Calculated properties

When Ga3InAs2Sb2 (Pmm2) is calculated with PET-OMAD-S (machine-learned potential), the bulk modulus B is 53 GPa.

We ran HSE06 on Tl2LiIrCl6 (I4/m) and found that its bulk modulus B is 25 GPa.

We ran PBEsol on TiHg2Cu3 (P-3m1) and found that its bulk modulus B is 129 GPa.

We ran PBEsol on Hg2CuTi-type Ti2CoGe and found that its bulk modulus B is 160 GPa.

We ran MACE-MPA-0 (machine-learned potential) on SrPtTeO6 (P312) and found that its bulk modulus B is 94 GPa.

We ran PBEsol on MoCo4Rh2Ga (P4/mmm) and found that its bulk modulus B is 259 GPa.

We ran PBEsol on K2RbSc3S6 (Cm) and found that its bulk modulus B is 52 GPa.

We ran SevenNet-0 (machine-learned potential) on Mg3NbIr4 (P4/mmm) and found that its bulk modulus B is 171 GPa.

We ran PBEsol on InAlGaAs2P (Cm) and found that its bulk modulus B is 68 GPa.

We ran PBEsol on Mg3BeP2N6 (P1) and found that its bulk modulus B is 172 GPa.

We ran r2SCAN on Be3CdTe4 (Cm) and found that its bulk modulus B is 53 GPa.

We ran HSE06 on Cs2RbKI4 (Cmmm) and found that its bulk modulus B is 9 GPa.

When Hg3STe2 (Imm2) is calculated with PET-MAD-S 1.6 (machine-learned potential), the bulk modulus B is 43 GPa.

We ran PBEsol on CsK3Au2As2 (Pm) and found that its bulk modulus B is 21 GPa.

When Ta2Mo3 (Fmmm) is calculated with PBEsol, the bulk modulus B is 250 GPa.

We ran PET-OMat-S (machine-learned potential) on Zn7S3Te4 (Imm2) and found that its bulk modulus B is 49 GPa.

We ran PET-OMAD-S (machine-learned potential) on CaZnGa2Al (I-4m2) and found that its bulk modulus B is 61 GPa.

When MgSb2F12 (P-1) is calculated with rVV10, the bulk modulus B is 23 GPa.

When CaMg5N2Bi2 (I4/mmm) is calculated with PBEsol, the bulk modulus B is 74 GPa.

When CdLa2SiO6 (R-3) is calculated with MACE-MPA-0 (machine-learned potential), the bulk modulus B is 140 GPa.

We ran HSE12s on LiScAuAl (F-43m) and found that its bulk modulus B is 98 GPa.

When Zn2Al7 (P-31m) is calculated with PET-OMat-S (machine-learned potential), the bulk modulus B is 74 GPa.

We ran PBEsol on FrRb3I4 (Cmmm) and found that its bulk modulus B is 11 GPa.

We ran SevenNet-l3i5 (machine-learned potential) on La2Ni3Ge (P-6m2) and found that its bulk modulus B is 92 GPa.

We ran SevenNet-0+D3(BJ) (machine-learned potential) on Al4GeSiO10 (Amm2) and found that its bulk modulus B is 209 GPa.

When CrNi5 (P4/mmm) is calculated with PBEsol, the bulk modulus B is 241 GPa.

We ran PET-MAD-S 1.6 (machine-learned potential) on CaMg3Au4 (P4/mmm) and found that its bulk modulus B is 70 GPa.

When CaRu2GeAs (I4mm) is calculated with optB88-vdW, the bulk modulus B is 104 GPa.

When TiCu3 (P4/mmm) is calculated with PBEsol, the bulk modulus B is 146 GPa.

When La4AsTe3 (Cmmm) is calculated with PET-OMAD-S (machine-learned potential), the bulk modulus B is 59 GPa.

When AsSCl (P6_3mc) is calculated with LDA, the bulk modulus B is 34 GPa.

We ran PBEsol on NbOsBi (F-43m) and found that its bulk modulus B is 180 GPa.